First-principles data

compound & space group & case & functional & calculated band gap [eV] \\
\hline
CdIn$_{2}$Se$_{2}$Te$_{2}$ & C2 & +3% uniaxial strain along [100] & HSE06 & 1.37 \\
Mg3Zn2O5 & I4/mmm & at 5 GPa & WC & 2.16 \\
Y$_{2}$ScAlO$_{6}$ & Fm-3m & on the lattice of Y2FeAlO6 & PBEsol & 2.65 \\
Sr$_{2}$HfSnO$_{6}$ & C2/m & at 3 GPa & r2SCAN & 4.79 \\